formula & symmetry & system & theory & result \\
\hline
MnVO3 & Cc & - & HSE06, on the structure from r2SCAN+U, of the electrons alone, at long wavelengths & refractive index (RI) 2.553; birefringence Δn 0.262 \\
orthorhombic Zr2GeO6 & Pbcn & - & DFT-r2SCAN & K_0 193 GPa \\
orthorhombic Zn2Ge5N8 & Pmn21 & temperature: 300 & DFT-HSE06 & lattice thermal conductivity along the most conductive direction at 300 K from the Boltzmann transport equation with HSE06 79.24 W m⁻¹ K⁻¹; Tr(κ_L)/3 of the isotope-pure crystal at 300 K from the phonon Boltzmann equation with HSE06 68.61 W m⁻¹ K⁻¹; proportion of heat-carrying phonon scattering due to 4-phonon interactions at 300 K (Peierls-Boltzmann equation, HSE06 hybrid functional) 2.6 %; cutoff MFP giving half of the total lattice thermal conductivity at 300 K by the BTE with the HSE06 hybrid functional 449.5 nm; 300 K lattice thermal conductivity (LTC) along a from the Peierls–Boltzmann equation using HSE06 63.22 W m⁻¹ K⁻¹; κ_lat along the b axis at 300 K from the phonon Boltzmann equation in HSE06 44.73 W m⁻¹ K⁻¹ \\
fcc iridium & Fm-3m & - & the bands' velocities (r2SCAN, with PBEsol's spin-orbit correction) & Drude plasma frequency calculated with r2SCAN 10.10 eV \\
monoclinic Sr2SiB2O7 & P21 & no spin & DFT-r2SCAN & volume 11.1 Å3/atom \\
HgCdZn2S4 & I-42m & - & an optimally tuned hybrid (PBE-based) & tuned fraction of short-range exact exchange 28.5 %; Wannier function spread (tuning orbital) 3.40 Å² \\
hexagonal Ta2CaLiO4F & P-6c2 & - & DFT-r2SCAN & volume 11.8 Å3/atom \\
tetragonal silicon disulfide & I-42d & (310) surface & DFT-r2SCAN & surface energy σ 0.69 J m⁻² \\